DFT results

DFT-r2SCAN run on Ti₆GaC₄ (Cmcm, No. 63) finished: net magnetic moment = 0.00 μB/atom
r2SCAN+rVV10 with HSE06 band edges run on orthorhombic FeAl₃Si₂(001) deposited on tetragonal CdZnTe₂(112) [zincblende (110)], lattice match 4 (remark: this method failed a lab check: a barrier's change between two metals on one substrate) finished: electron barrier = 0.440 eV, hole barrier = 1.09 eV
r2SCAN+rVV10 run on cubic GaSb(100) on top of cubic BaO(100) finished: work of separation = 0.739 J/m², shortest distance across = 1.82 Å, interface dipole = 2.22 eV
r2SCAN+rVV10 with HSE06 band edges run on cubic Pt(111) deposited on rhombohedral NiTiO₃(0001) (remark: this method failed a lab check: a barrier's change between two metals on one substrate) finished: electron barrier = 2.21 eV, hole barrier = 1.96 eV
DFT-r2SCAN run on InGaAs₂(001) contacted by IrSi finished: interface energy = 1.29 J/m²
r2SCAN+rVV10 run on cubic TiN(100) on top of tetragonal BaZrN₂(001) finished: shortest distance across = 1.99 Å, interface dipole = 2.55 eV
r2SCAN+rVV10 run on P-31m CaSb2O6(10-12) on I41/a SrMoO4(001), fit 2 finished: work of separation = 0.994 J/m², shortest distance across = 2.06 Å, interface dipole = 0.658 eV
r2SCAN+rVV10 run on TaNb₂Te₆ (C2/m, No. 12) finished: net magnetic moment = 0.00 μB/atom
r2SCAN+rVV10 run on P63/mmc AlTi4N3(0001) on Fm-3m Pt(111) finished: work of separation = 6.50 J/m², shortest distance across = 2.40 Å, contact potential = -0.916 eV
r2SCAN with HSE06 band edges run on Pd on AlGaSb2(110) (remark: this method failed a lab check: a barrier's change between two contacts on one III–V crystal; this method failed a lab check: a barrier's change between two nitrides or other such compounds on Si or Ge) finished: electron barrier = 0.523 eV, hole barrier = 0.324 eV
DFT-r2SCAN run on Y₃Zr₂N₄ (P3̄m1, No. 164) (remark: the crystal is unstable) finished: energy given off on taking up solid Cu = 1.37 eV per Cu atom
r2SCAN+rVV10 run on rhombohedral Bi(0001) on top of cubic AgI(111)B finished: shortest distance across = 3.03 Å, interface dipole = -0.992 eV
DFT-r2SCAN run on amorphous SiO2/HfO2 with an oxide layer of 75% P and 25% Al (remark: a learned potential made the glass) finished: threshold shift = -0.291 V, added thickness = 3.42 Å, energy per cation from its crystalline oxide = -0.634 eV
r2SCAN+rVV10 with HSE06 band edges run on Im-3m Mo(110) on Pbcn CaNb2O6(010) (remark: this method failed a lab check: a barrier's change between two metals on one substrate) finished: electron barrier = 1.03 eV, hole barrier = 4.25 eV
r2SCAN+rVV10 run on tetragonal Mo₅Si₃(100) on top of tetragonal Ca₄Sb₂O(001) (remark: this method failed a lab check: work of separation) finished: work of separation = 1.60 J/m²
r2SCAN+rVV10 with HSE06 band edges run on orthorhombic V₂C(111) deposited on monoclinic HgCdO₂(111̄) (remark: this method failed a lab check: a barrier's change between two metals on one substrate) finished: electron barrier = -0.185 eV, hole barrier = 2.04 eV